Calculated properties

crystal  functional  remark  dimerisation energy per dimer, negative if bound [eV]
gaseous AlF2Cl  HSE06-D3(BJ)//r2SCAN+rVV10  only r2SCAN+rVV10 has a lab check's verdict  -2.05
gaseous InF2(OCH3)  HSE06-D3(BJ)//r2SCAN+rVV10  only r2SCAN+rVV10 has a lab check's verdict  -2.42